Calculated properties

V4SO7 [Cm, monoclinic], far pair; GGA-PBEsol (remark: doubtful); energy of the pair relative to the two isolated defects: -1.085 eV
LaCrSe3 [Pnma]; r²SCAN; net magnetic moment μ: 0.6 μ_B/atom
LiMgPtSb [F-43m, cubic]; PET-OMAD-S (machine-learned potential); atomic volume: 17 Å3/atom
(11-20)-oriented Mg2Pb2SnS5 surface [R3m, rhombohedral], 5.9 Å film; vdW-DF2 (remark: doubtful: it includes the strain energy of another functional's geometry); surface formation energy: 0.5 J m⁻²
HfZrPtSe6 [Cm, monoclinic], nanosheet, 2 layers; r²SCAN+rVV10; cleavage energy: 0.3 J m⁻²
MoPdSe4 [P21/c, monoclinic]; r²SCAN (remark: doubtful: a missing or small moment may come from starting with too little spin, or none); heat of formation: -0.3 eV per atom
VCr2Co5 [I4/mmm]; GGA-PBEsol; crystallographic density D_x: 8.928 g/cm³; avg. NN distance r_NN: 2.453 angstrom; a-axis length: 4.912 angstrom; c lattice constant: 6.932 angstrom; average bond length from Co to its 12 closest atoms: 2.454 angstrom
YbGdCu4 [I-4m2, tetragonal]; TM (remark: 4f moments left out); net magnetic moment μ: 1.2 μ_B/atom